Formula	Case	Method	Remark	Result
a-InGaZnO (In:Ga:Zn = 5:1:3)	In atom (bonded to 5 O; 3.79 Å from the defect) at an O vacancy holding one H (charge -1; as H on metal; the missing O was bonded to 4 In; nearest metals In at 1.7 Å, In at 1.8 Å, In at 2.2 Å, In at 2.4 Å and Zn at 3.2 Å)	DFT (r2SCAN)	such values missed their lab check, which had only other elements; a learned potential made the glass; it may ionize in a larger cell; metals trap two of the electrons, and in HSE06 such forms are almost never as stable as charge +1	C_Q(¹¹⁵In) 115 MHz; electric-field-gradient (EFG) asymmetry η 0.44
amorphous In-Ga-Zn oxide (In:Ga:Zn = 1:1:2)	In atom (bonded to 5 O; 3.76 Å from the defect) at an O vacancy (charge +2; the missing O was bonded to 1 In, 1 Ga and 1 Zn; nearest metals In at 2.2 Å, Ga at 2.3 Å, Zn at 2.4 Å, Zn at 3.2 Å and Zn at 3.3 Å)	LAK on r2SCAN geometries	such values missed their lab check, which had only other elements; a learned potential made the glass	C_Q(¹¹⁵In) 188 MHz
amorphous In-Zn-O with In:Zn = 5:1	In atom (bonded to 5 O; to 6 O without the defect; 2.51 Å from the defect) at an O vacancy holding two H (charge 0; as two H on metals; the missing O was bonded to 2 In and 1 Zn; nearest metals Zn at 2.0 Å, In at 2.2 Å, In at 2.5 Å, Zn at 2.7 Å and In at 3.5 Å)	DFT (r2SCAN)	such values missed their lab check, which had only other elements; a learned potential made the glass; includes a lasting rearrangement of the glass	C_Q(¹¹⁵In) -264 MHz; electric-field-gradient (EFG) asymmetry η 0.50
amorphous In-Zn oxide (In:Zn = 2:1)	In atom (neighbours O at 2.01, 2.04, 2.08, 2.22 and 2.34 Å; nearest metal In at 3.23 Å; 3.64 Å from the defect) at an O vacancy (charge +2; the missing O was bonded to 4 In and 1 Zn; nearest metals Zn at 2.3 Å, In at 2.4 Å, In at 2.4 Å, In at 2.5 Å and In at 2.8 Å)	DFT (r2SCAN)	such values missed their lab check, which had only other elements; a learned potential made the glass; includes a lasting rearrangement of the glass	C_Q(¹¹⁵In) 226 MHz; electric-field-gradient (EFG) asymmetry η 0.80
amorphous In-Zn-O with In:Zn = 1:1	In atom (bonded to 5 O; 3.80 Å from the defect) at an O vacancy (charge +2; the missing O was bonded to 1 In and 3 Zn; nearest metals In at 1.9 Å, Zn at 2.2 Å, Zn at 2.6 Å, Zn at 3.0 Å and Zn at 3.3 Å)	HSE06 on r2SCAN geometries	such values missed their lab check, which had only other elements; a learned potential made the glass; includes a lasting rearrangement of the glass; the sign means little, as η is near 1	C_Q(¹¹⁵In) -249 MHz
amorphous In-Ga-O with In:Ga = 2:1	In atom (bonded to 5 O at 2.07 to 2.33 Å), melt-quench model no. 8, without defects	HSE06 on r2SCAN geometries	such values missed their lab check, which had only other elements; a learned potential made the glass	C_Q(¹¹⁵In) 396 MHz
amorphous In-Ga-Zn oxide (In:Ga:Zn = 2:3:1)	In atom (bonded to 5 O; 2.20 Å from the defect) at an O vacancy (charge +2; the missing O was bonded to 3 In; nearest metals In at 2.2 Å, In at 2.4 Å, In at 2.7 Å, Ga at 2.8 Å and Zn at 3.3 Å)	HSE06 on r2SCAN geometries	such values missed their lab check, which had only other elements; a learned potential made the glass	C_Q(¹¹⁵In) 224 MHz
amorphous In-Ga-O with In:Ga = 3:1	In atom (bonded to 6 O at 2.05 to 2.45 Å), melt-quench model no. 7, without defects	DFT (r2SCAN)	such values missed their lab check, which had only other elements; a learned potential made the glass	C_Q(¹¹⁵In) -228 MHz; electric-field-gradient (EFG) asymmetry η 0.08
a-InGaZnO (In:Ga:Zn = 5:1:6)	In atom (bonded to 4 O; to 5 O without the defect; 2.33 Å from the defect) at an O vacancy with one H 3.2 Å away (charge -1; as H on metal; the missing O was bonded to 1 In, 1 Ga and 1 Zn; the metals nearest to the vacant site are In at 1.7 Å, In at 2.0 Å, In at 2.3 Å, Zn at 2.3 Å and Zn at 3.7 Å)	HSE06 on r2SCAN geometries	such values missed their lab check, which had only other elements; a learned potential made the glass; the structure isn't a minimum in HSE06; metals trap two of the electrons, and in HSE06 such forms are almost never as stable as charge +1	C_Q(¹¹⁵In) 229 MHz
amorphous In-Zn-O with In:Zn = 1:5	In atom (bonded to 5 O; 3.64 Å from the defect) at an O vacancy (charge 0; the missing O was bonded to 1 In and 3 Zn; nearest metals Zn at 1.7 Å, Zn at 1.7 Å, Zn at 1.7 Å, In at 2.5 Å and In at 3.4 Å)	HSE06 on r2SCAN geometries	such values missed their lab check, which had only other elements; a learned potential made the glass	C_Q(¹¹⁵In) -309 MHz
amorphous In-Ga-O with In:Ga = 1:1	In atom (bonded to 5 O; 2.06 Å from the defect) at an O vacancy (charge +2; the missing O was bonded to 1 In and 2 Ga; nearest metals Ga at 1.7 Å, Ga at 1.8 Å, In at 2.1 Å, Ga at 2.9 Å and Ga at 3.2 Å)	DFT (r2SCAN)	such values missed their lab check, which had only other elements; a learned potential made the glass; includes a lasting rearrangement of the glass	C_Q(¹¹⁵In) -307 MHz; electric-field-gradient (EFG) asymmetry η 0.72
amorphous In-Ga-O with In:Ga = 1:5	In atom (bonded to 5 O; 3.53 Å from the defect) at an O vacancy holding two H (charge +2; as one H on metal and a hydroxyl; the missing O was bonded to 3 Ga; nearest metals Ga at 1.8 Å, Ga at 2.1 Å, Ga at 2.1 Å, Ga at 3.1 Å and Ga at 3.6 Å)	DFT (r2SCAN)	such values missed their lab check, which had only other elements; a learned potential made the glass; the sign means little, as η is near 1	C_Q(¹¹⁵In) 274 MHz; electric-field-gradient (EFG) asymmetry η 0.93
amorphous InGaZnO4 (a-InGaZnO4)	In atom (bonded to 5 O; 3.77 Å from the defect) at interstitial H (charge +1; as a hydroxyl; nearest metals Ga at 2.3 Å, In at 2.5 Å, Zn at 2.5 Å, In at 2.8 Å and In at 3.4 Å)	DFT (r2SCAN)	such values missed their lab check, which had only other elements; a learned potential made the glass; includes a lasting rearrangement of the glass	C_Q(¹¹⁵In) -229 MHz; electric-field-gradient (EFG) asymmetry η 0.40
a-InGaZnO (In:Ga:Zn = 1:1:4)	In atom (bonded to 4 O; 4.00 Å from the defect) at interstitial H (charge -1; as H on metal; nearest metals Zn at 1.6 Å, Zn at 1.7 Å, Ga at 3.0 Å, Ga at 3.1 Å and Zn at 3.6 Å)	DFT (r2SCAN)	such values missed their lab check, which had only other elements; a learned potential made the glass; usually not the lowest form at this charge	C_Q(¹¹⁵In) 247 MHz; electric-field-gradient (EFG) asymmetry η 0.35
amorphous In2O3 (a-In2O3)	In atom (bonded to 6 O; 3.82 Å from the defect) at interstitial H (charge +1; as a hydroxyl; nearest metals In at 2.7 Å, In at 2.7 Å, In at 2.7 Å, In at 3.2 Å and In at 3.8 Å)	HSE06 on r2SCAN geometries	such values missed their lab check, which had only other elements; a learned potential made the glass; the structure isn't a minimum in HSE06	C_Q(¹¹⁵In) -161 MHz
a-InGaZnO (In:Ga:Zn = 3:1:1)	In atom (bonded to 4 O; to 5 O without the defect; 2.54 Å from the defect) at an O vacancy (charge +2; the missing O was bonded to 3 In; nearest metals In at 2.4 Å, In at 2.5 Å, In at 3.0 Å, Zn at 3.1 Å and In at 3.2 Å)	DFT (r2SCAN)	such values missed their lab check, which had only other elements; a learned potential made the glass	C_Q(¹¹⁵In) 200 MHz; electric-field-gradient (EFG) asymmetry η 0.43